gaseous Ti(NMe2)3(OSiMe3) / PBE0-D3(BJ) / permanent electric dipole moment: 0.67 D / orbital energy of the HOMO: -6.02 eV / calculated H-L gap: 5.62 eV / ZPE: 945.2 kJ/mol / standard absolute molar entropy, 298 K: 704 J/(mol K) / harmonic frequency of the strongest IR band: 983 cm-1
isolated neutral Cu–Ba atom pair, lowest-energy state found, μ > 0 for Ba(δ+) polarity / scalar-relativistic r2SCAN / μ at 0.3 Å separation: -0.09 D / μ at 0.35 Å separation: 0.18 D / μ at 0.4 Å separation: -0.05 D / μ at 0.45 Å separation: -0.13 D / μ at 0.5 Å separation: -0.36 D / μ at 0.6 Å separation: 0.88 D
isolated neutral Xe–Au atom pair, lowest-energy state found, μ > 0 for Au(δ+) polarity / scalar-relativistic r2SCAN / μ at 0.4 Å separation: -2.93 D / μ at 0.45 Å separation: -3.59 D / μ at 0.5 Å separation: -0.90 D / μ at 0.6 Å separation: -2.71 D / μ at 0.7 Å separation: -2.10 D / μ at 0.8 Å separation: -0.10 D
gaseous [GaBr3]2, name: gallium tribromide dimer / ωB97M-V without VV10//ωB97X-D3(BJ) / net dipole moment: 0.58 D
gaseous MoO2(HCOO)Cl / ωB97X-D3(BJ) / net dipole moment: 3.50 D
isolated neutral Zn–W atom pair, lowest-energy state found, μ > 0 for W(δ+) polarity / scalar-relativistic r2SCAN / μ at 0.35 Å separation: -0.66 D / μ at 0.4 Å separation: 1.54 D / μ at 0.45 Å separation: 2.84 D / μ at 0.5 Å separation: 3.26 D / μ at 0.6 Å separation: 5.45 D / μ at 0.7 Å separation: 3.59 D
an isolated pair of neutral Ar and W atoms, lowest electronic state found, positive if the W end is positive / scalar-relativistic r2SCAN / μ at 0.7 Å separation: -1.31 D / μ at 0.8 Å separation: 0.44 D / μ at 0.9 Å separation: 1.37 D / μ at 1 Å separation: -0.69 D / μ at 1.1 Å separation: -0.61 D / μ at 1.2 Å separation: 0.09 D
isolated neutral Mg–Kr atom pair, lowest-energy state found, μ > 0 for Kr(δ+) polarity / scalar-relativistic r2SCAN / μ at 0.2 Å separation: -0.22 D / μ at 0.25 Å separation: 0.15 D / μ at 0.3 Å separation: 2.28 D / μ at 0.35 Å separation: 2.63 D / μ at 0.4 Å separation: 3.02 D / μ at 0.45 Å separation: 3.22 D